r2SCAN predicts that BeZn<sub>2</sub>P<sub>2</sub> (P4<sub>2</sub>/nmc) has an epitaxial strain on silicon (001) at the optimal symmetry-conserving lattice match of 0.5 %, an epitaxial strain on Si(001) (best simple symmetry-preserving lattice match) of 0.5 % and a lattice mismatch strain with Si(001) at the best simple match of 0.5 %. r2SCAN+rVV10 gives a Rb<sub>2</sub>S(110)/Cu<sub>3</sub>TaS<sub>4</sub>(110) junction a work of separation W<sub>sep</sub> of 1.23 J/m2, a shortest film–substrate distance of 2.18 Å and an interface dipole potential step ΔV of -1.40 eV. r2SCAN+rVV10 gives an In<sub>4</sub>Se<sub>3</sub>(010)/CsGeI<sub>3</sub>(11-20) junction a work of separation W<sub>sep</sub> of 0.151 J/m2, a shortest film–substrate distance of 3.39 Å and an interface dipole potential step ΔV of 0.267 eV. r2SCAN predicts that Zr on amorphous HfSiO4 (remark: a learned potential made the glass) has a work function of the separated electrode of 3.30 eV and an ideal work of separation with unrelaxed surfaces of 2.71 J/m2.